Calculated properties

the Ti5In (10-10) surface (space group P-62m) (17.5 Å thick film) was studied in rev-vdW-DF2, where its average DOS within approximately ±0.2 eV of the Fermi level equals 1.321 states/eV per atom.